## polar o-phase (Pca21) HfO2 (001) film with 6 layers of metal ions and vacuum on both sides, polar axis along c, uptake of 2 HCl per face per 26 Å² cell, face polarity as cut
r2SCAN on r2SCAN+rVV10 geometries results
remark: not checked against measurements; the film left that phase as it relaxed, and what it became depends on the search
slab energy in excess of the bulk crystal and free HCl at 0 K, divided by the total area of both surfaces: -0.106 J/m^2
energy with respect to the bulk monoclinic (P21/c) phase and isolated HCl at 0 K: 32.9 meV per cation